Computed values

We ran r²SCAN on RhIrP [F-43m] and found that its bulk modulus K is 275 GPa.
We ran r2SCAN+U on monoclinic Mn₅O₈ [C2/m] and found that its bulk modulus K is 157 GPa.
We ran r2SCAN+rVV10 on monoclinic Na₃NpO₄(OH)₂·6H₂O [C2/c] and found that its bulk modulus K is 36 GPa.
When monoclinic La₈NiAu₂ [C2/m] is calculated with r²SCAN, the bulk modulus K is 37 GPa.